Formula  Functional  Remark  Energy at the step's foot relative to the terrace [eV]
single Al adatom at an A-type step on Al(111) with Bi in every other edge site  GGA-PBEsol  the adatom is metastable, as it's lower once it enters or rearranges the surface; the added element's arrangement is assumed  -0.538
isolated Mn adatom at the B-type step (triangular microfacet) on Mg(0001)  RPBE  -  -0.738
a single Ag adatom at a close-packed step of Rh(100)  r2SCAN+rVV10  the program warned about an electronic state; the slab's magnetism may be an artefact  -0.299
single Au adatom at a close-packed step of Pt(100)  RPBE  -  -0.010
a single Nb adatom at an A step (with a square microfacet) of Os(0001)  GGA-PBEsol  -  -1.489